Computed values

Crystal; Space group; Case; Functional; Remark; Minimum distance between any two atoms [angstrom]
monoclinic Mg4PdBi; C2/c, #15; -; DFT (r2SCAN); -; 2.635
O′3-type Na3SbCo2O6 (010); -; 4.5 Å thick layer; DFT (r2SCAN); -; 1.947
Tl2Se3; C2/c; -; DFT (r2SCAN); -; 2.384
monoclinic YZr5N6; C2/m, #12; -; DFT (r2SCAN); -; 2.266
trigonal HfTi2MoN4 (11-20); P-3m1, #164; 5.9 Å thick layer; DFT (r2SCAN); doubtful: the cells may differ in a second way, such as a distortion that only some of them made, so their differences needn't come from the stated change; 1.883
monoclinic CaPSe3; P21/c, #14; -; DFT-PBEsol; -; 2.192
monoclinic ordered Mg0.5Cd0.5S0.75Se0.25; Cm, #8; -; hybrid DFT (HSE06); -; 2.464
monoclinic ZnAl3; C2/m, #12; -; DFT-PBEsol; -; 2.762
In2Se; C2/m; -; DFT-PBEsol; -; 2.772
monoclinic MgY2HfO6; P21/c, #14; -; hybrid DFT (HSE06); -; 2.058
VMo4; C2/m; -; DFT (r2SCAN); -; 2.657
SrCuMnSe3; P21/m; -; DFT-PBEsol; -; 2.405
monoclinic Ti3V2N4; C2/m, #12; -; DFT (r2SCAN); -; 1.966
monoclinic SrAg2Te2; C2/c, #15; -; hybrid DFT (HSE06); -; 2.739
monoclinic Ge11C; C2, #5; -; DFT (r2SCAN); -; 2.078
monoclinic Ti2Ta2C3; C2/m, #12; -; DFT (r2SCAN); -; 2.111
monoclinic BiIn3S6; P21/m, #11; -; DFT (r2SCAN); -; 2.510
BaInGa2Ge; C2; -; DFT-PBEsol; -; 2.538
LaAs2; P21/c; -; hybrid DFT (HSE06); -; 2.468
monoclinic Pd8AuSn2; C2/m, #12; -; DFT (r2SCAN); -; 2.639
tetragonal CaFeIrP2 (100); I-4m2, #119; 3.9 Å thick layer; DFT-PBEsol; doubtful: the cells may differ in a second way, such as a distortion that only some of them made, so their differences needn't come from the stated change; 2.250
monoclinic Rb2CaSn2Se4; C2/m, #12; -; hybrid DFT (HSE06); -; 2.619
monoclinic BaAg3Sb2; C2/m, #12; -; DFT (r2SCAN); -; 2.795
monoclinic GaAl2N3; C2/m, #12; -; hybrid DFT (HSE06); -; 2.010